[PBE0] orthorhombic TiVSn2O8 in Immm, #71 (remark: doubtful: the cell and its end members may not have kept one structure): mixing enthalpy with respect to Cmmm VSnO4 and Cmmm TiSnO4 = 5.889 meV atom⁻¹